First-principles data

With r2SCAN's bands fitted to HSE06's (with spin-orbit coupling), we obtain for Li₂MgH₄ in Cmmm (temperature: 600, bands: hse06, doping: 21) a band gap (+) or band overlap (−) of the band structure used, in HSE06 with SOC of 5.03 eV.